| Crystal | Symmetry | Case | Theory | Energy relative to the R32 ordering with 71% unlike pairs [meV/atom] |
|---|---|---|---|---|
| YGaO3 | R-3 | R-3 order with 71% unlike pairs | PBEsol | -47.66 |